crystal & space group & case & functional & result \\
\hline
SiGe5N8 & Pm & neutral Ge vacancy (site 3 of 5), 28-atom cell & HSE & calculated energy of the lowest unoccupied state relative to the highest occupied state 1.478 eV; M$_{tot}$ per cell 4 μB; maximum local spin moment 0.619 μB \\
Co$_2$WSi$_3$ & P$\bar{4}$m2 & Mo$_\text{W}$ defect, 1 of 4 replaced & vdW-DF3-opt1 & calculated energy of the lowest unoccupied state relative to the highest occupied state 0.000 eV \\
Cs$_2$SrPb$_2$Se$_4$ & C2/m & v$_\text{Se}^{0}$ defect (7-fold site), supercell of 27 atoms & HISS+SOC & calculated energy of the lowest unoccupied state relative to the highest occupied state 0.881 eV \\
Cu$_3$GaAl$_2$Se$_6$ & C2 & Co$_\text{Al}$ defect (site 1 of 3), 1 of 8 replaced & GGA-PBEsol & calculated energy of the lowest unoccupied state relative to the highest occupied state 0.000 eV \\
Ga$_4$BP$_5$ & R3m & Ga$_\text{P}^{0}$ defect (site 3 of 5), supercell of 40 atoms & LDA & calculated energy of the lowest unoccupied state relative to the highest occupied state 0.000 eV \\
MgCdZn$_2$O$_4$ & I$\bar{4}$ & v$_\text{Mg}^{0}$ defect, supercell of 32 atoms & r2SCAN+rVV10 & calculated energy of the lowest unoccupied state relative to the highest occupied state 0.454 eV \\
Zr$_2$Sn$_3$S$_7$Se$_3$ & P1 & Nb$_\text{Zr}$ defect (next to 6 S), 1 of 4 replaced & HSE06+D3(BJ) & calculated energy of the lowest unoccupied state relative to the highest occupied state 0.796 eV; M$_{tot}$ per cell 1 μB; maximum local spin moment 0.524 μB \\
Cd$_2$Hg$_2$Se$_3$Te & R3m & - & HSE & calculated energy of the lowest unoccupied state relative to the highest occupied state 0.118 eV \\
W$_3$MoS$_3$Te$_5$ & P1 & v$_\text{Te}^{0}$ defect (site 1 of 5), supercell of 24 atoms & optB88-vdW & calculated energy of the lowest unoccupied state relative to the highest occupied state 0.000 eV \\
Mo$_2$SeTe$_3$ & P1 & Cl$_\text{Se}$ defect (site 1 of 2), 1 of 4 replaced & HSE & calculated energy of the lowest unoccupied state relative to the highest occupied state 0.000 eV; M$_{tot}$ per cell 1 μB; maximum local spin moment 0.558 μB \\
Li8N2Te & I41md & Br substituting for Te, 1 in 4 & GGA-PBEsol & calculated energy of the lowest unoccupied state relative to the highest occupied state 0.000 eV \\
SrAgCrSe$_3$ & P2$_1$/m & Pb$_\text{Ag}$ defect, 1 of 4 replaced & HSE & calculated energy of the lowest unoccupied state relative to the highest occupied state 0.695 eV; M$_{tot}$ per cell 13 μB; maximum local spin moment 3.667 μB \\